Q: What does PBEsol give for a neutral Sc vacancy (site 2 of 2) in Sc3InN4 (space group I4/mmm) (32-atom cell) (remark: doubtful: the moment doesn't fit the electron count, so bands are partly filled on this k-mesh)?
A: The cell spin magnetic moment is 1.148 μ_B and the largest on-site spin moment is 0.150 μ_B.

Q: What does optB86b-vdW give for a sulfur atom occupying a bromine lattice site (S_Br) in LaSeBr (space group Pnma, orthorhombic) (x_S = 25%)?
A: The cell spin magnetic moment is 0.963 μ_B and the largest on-site spin moment is 0.275 μ_B.

Task: estimate the LDA result for Cl substituting for Se (next to 3 Ga) in In3GaTe2Se2 (space group P3m1) (1 in 8) (remark: doubtful: the moment doesn't fit the electron count, so bands are partly filled on this k-mesh).
Answer: cell spin magnetic moment 0.554 μ_B and largest on-site spin moment 0.084 μ_B

Q: What does PBEsol give for a neutral aluminum monovacancy (V_Al) in CoAl (space group R-3m, rhombohedral) (supercell size: 32 atoms) (remark: doubtful)?
A: The cell spin magnetic moment is 11.61 μ_B.

Q: What does PBEsol give for a carbon atom occupying a phosphorus lattice site (C_P) (site 3 of 6) in InAl5P6 (space group P3m1, trigonal) (x_C = 4.17%) (remark: doubtful: the moment doesn't fit the electron count, so bands are partly filled on this k-mesh)?
A: The cell spin magnetic moment is 0.555 μ_B and the largest on-site spin moment is 0.047 μ_B.

Task: estimate the PBE result for a phosphorus atom occupying a tellurium lattice site (P_Te) (next to 3 W) in ordered W0.5Mo0.5Te2 (space group P-6m2, hexagonal) (1-in-16 replacement) (remark: doubtful: the moment doesn't fit the electron count, so bands are partly filled on this k-mesh).
Answer: cell spin magnetic moment 0.655 μ_B and largest on-site spin moment 0.145 μ_B

Task: estimate the PBEsol result for a neutral gallium monovacancy (V_Ga) (site 2 of 3) in In2Ga3AlP6 (space group P3m1, trigonal) (supercell size: 36 atoms) (remark: doubtful: the moment doesn't fit the electron count, so bands are partly filled on this k-mesh).
Answer: cell spin magnetic moment 1.375 μ_B and largest on-site spin moment 0.169 μ_B

Task: estimate the AM05 result for a neutral N vacancy in ZnSiN2 (space group R-3m) (28-atom cell).
Answer: cell spin magnetic moment 0.906 μ_B and largest on-site spin moment 0.082 μ_B

Q: What does r2SCAN give for Ge substituting for Al (5-fold site) in Al2O3 (space group R3m) (1 in 14) (remark: doubtful)?
A: The cell spin magnetic moment is 1 μ_B.

Task: estimate the PBEsol result for Fe substituting for Zr in cubic BaZrO3 (space group Pm-3m) (1 in 8).
Answer: cell spin magnetic moment 4.002 μ_B and largest on-site spin moment 3.288 μ_B

Q: What does vdW-DF give for O substituting for N (next to 4 Sc) in InSc2N3 (space group P3m1) (8.33% O) (remark: doubtful: the moment doesn't fit the electron count, so bands are partly filled on this k-mesh)?
A: The cell spin magnetic moment is 0.778 μ_B and the largest on-site spin moment is 0.133 μ_B.

Q: What does PBEsol give for a selenium atom occupying a nitrogen lattice site (Se_N) (site 3 of 4) in GeSi2N4 (space group P21/m, monoclinic) (1-in-16 replacement)?
A: The cell spin magnetic moment is 1 μ_B and the largest on-site spin moment is 0.201 μ_B.